Simulation summary

SOGGA11-X gives Sc6TeO12 [R-3] a calculated smallest valence-to-conduction band gap at the same k-point of 7.767 eV.
RPA@r2SCAN gives WPt2S4Se2 [No. 156] an E_f of -0.42 eV atom⁻¹.